DFT results

Ga2In2SeTe3 (space group P3m1, #156), neutral In-on-Ga antisite (InGa) (next to 1 In and 3 Se), 32 atoms per supercell, pure elements as reference by PET-OMat-S+D3(BJ) (machine-learned potential) → energy of formation -0.16 eV
Mg3Y (space group Pm-3m), neutral Y-on-Mg antisite, 32-atom cell, Y-rich by LAK (remark: doubtful: it includes the strain energy of another functional's geometry) → energy of formation 0.26 eV
TaRuSi (space group Pnma), neutral Si vacancy, 24-atom cell, from the pure elements by r2SCAN → energy of formation 3.88 eV
Al2Ga3N8Sc3 (space group P-4, #81), neutral vacancy on the Al sublattice (VAl) (site 1 of 2), 32 atoms per supercell, pure elements as reference by SevenNet-0 (machine-learned potential) (remark: doubtful: the cell, or its vacuum, may be too small for this result) → energy of formation 8.48 eV
Ag2AlInPd2Zr2 (space group P-4m2, #115), neutral Al-on-Zr antisite (AlZr) (14-fold site), 32 atoms per supercell, pure elements as reference by PBEsol → energy of formation 1.11 eV
Al5Ga2P7 (space group Imm2, #44), neutral vacancy on the Al sublattice (VAl) (site 3 of 3), 28 atoms per supercell, pure elements as reference by HSE06 (remark: doubtful: it includes the strain energy of another functional's geometry) → energy of formation 5.92 eV
Al4MgPd3Y2 (space group P-4m2, #115), neutral Y-on-Mg antisite (YMg), 40 atoms per supercell, pure elements as reference by PET-OMAD-S (machine-learned potential) → energy of formation 0.25 eV
Cd3GeIn2O8 (space group Cm, #8), neutral interstitial Li atom (Li_i), 28 atoms per supercell, pure elements as reference by WC (remark: doubtful: it includes the strain energy of another functional's geometry) → energy of formation -1.27 eV
Ni2PtZn3Zr3 (space group P31m, #157), neutral Zn-on-Zr antisite (ZnZr), 27 atoms per supercell, pure elements as reference by PBEsol → energy of formation 1.55 eV
Al5As4InP2 (space group P3m1, #156), neutral vacancy on the P sublattice (VP) (site 2 of 2), 48 atoms per supercell, pure elements as reference by SevenNet-l3i5+D3(BJ) (machine-learned potential) → energy of formation 3.81 eV
H4Na2Pd (space group I4/mmm, #139), neutral interstitial O atom (O_i), 28 atoms per supercell, pure elements as reference by SevenNet-l3i5+D3(BJ) (machine-learned potential) → energy of formation -2.02 eV
InO4V (space group Pnc2, #30), neutral vacancy on the vanadium sublattice (v_V), 24 atoms per supercell, pure elements as reference by PBEsol → energy of formation 15.48 eV
Al2GeMgN4 (space group Pm, #6), neutral Mg-on-Ge antisite (MgGe), 32 atoms per supercell, pure elements as reference by PBEsol → energy of formation 2.36 eV
Ca3Li4N6Si2 (space group C2/m, #12), neutral N interstitial (N_i), 30 atoms per supercell, pure elements as reference by PBEsol → energy of formation 2.25 eV
MoNb3 (space group P4/mmm, #123), neutral vacancy on the Mo sublattice (VMo), supercell size: 32 atoms, chemical potential limit: Mo-rich by rev-vdW-DF2 (remark: doubtful: it includes the strain energy of another functional's geometry) → energy of formation 3.14 eV
C3Nb2Zr (space group Immm, #71), neutral vacancy on the Zr sublattice (VZr), 30 atoms per supercell, pure elements as reference by r2SCAN → energy of formation 5.96 eV